Calculated properties

Formula  Space group  Case  Functional  Remark  Result
rhombohedral C2Pb2Zr3  R-3m  (0001)-oriented surface  DFT (r2SCAN)  on (0001), next to Pb  activation barrier E_a for dissociative adsorption of H2(g) calculated with the r2SCAN functional 1.32 eV; TS energy for H2 bond scission calculated with the r2SCAN meta-GGA 1.32 eV; r2SCAN dissociative adsorption energy of H2 (adjacent fragments) 0.79 eV
monoclinic AgCu2O4  P21  (11-1)-oriented surface  DFT (r2SCAN)  -  γ_surf 0.9 J/m²
trigonal Ge7Nb10  P-31m  (10-10)-oriented surface  DFT (r2SCAN)  -  γ_surf 2.1 J/m²
orthorhombic dimolybdenum phosphide  Pnnm  -  DFT (r2SCAN)  -  formation enthalpy -0.4 eV atom⁻¹
orthorhombic BCHfTa  Cmcm  (111)-oriented surface  DFT (r2SCAN)  -  γ_surf 2.4 J/m²
rhombohedral CN3Th4  R-3m  -  DFT (r2SCAN)  -  crystallographic density D_x 11.43 g/cc; energy relative to competing phases 9 meV per atom; cohesive energy 7.13 eV atom⁻¹; density of states at the Fermi energy 0.39 per eV per atom
Sc2Ge3Br12  P-31m  -  r2SCAN+rVV10  -  crystallographic density D_x 4.17 g/cc; energy relative to competing phases 12 meV per atom; cohesive energy 3.46 eV atom⁻¹
VRh3  Pm-3m  -  r2SCAN with the RPA's correction  -  mean energy of a vacancy set including the random-phase approximation correction 2.73 eV
orthorhombic In6LiRh5  Pmmn  (011)-oriented surface  r2SCAN+rVV10  -  γ_surf 1.5 J/m²
tetragonal Ba2Cu4P5Rh2  I4/mmm  -  DFT (r2SCAN)  -  net spin moment 0.0 μ_B/atom
Sc3BiAs  Pnma  -  DFT (PBEsol)  -  direction-averaged CLTE (PBEsol, full QHA, T = 300 K) 11.8 ×10⁻⁶ K⁻¹; fraction of the positive expansion contribution compensated by NTE modes (mode Grüneisen parameter γ_i < 0) at 300 K, calculated with PBEsol 0.00 %
Cs2Cu2ThS4  Pbam  (010) surface  DFT (r2SCAN)  -  γ_surf 0.2 J/m²
Cu2HgSnTe4  I-42m  -  HSEsol  -  formation enthalpy -0.3 eV atom⁻¹
tetragonal BaPdS2  I41/amd  -  an optimally tuned hybrid (PBE-based)  -  tuned amount of Fock exchange in the short range 24.5 %; mean-square spread of the Wannier orbital chosen for optimal tuning 2.67 Å²
hexagonal Mg3S5Zr2  P63/mmc  (10-12)-oriented surface  DFT (r2SCAN)  -  electron work function 3.9 eV
CeMgSc4Nb6O24  P-1  -  DFT (r2SCAN)  -  bulk modulus B 162 GPa